1. AgCuLu4La2 (space group I4mm, no. 107): r²SCAN+SOC near-Fermi-level density of states (DOS, window half-width ≈ 0.4 eV) 1.252 states/eV per atom, formation energy referenced to the P4mm phases of LaLu2Cu and LaLu2Ag 11.08 meV/atom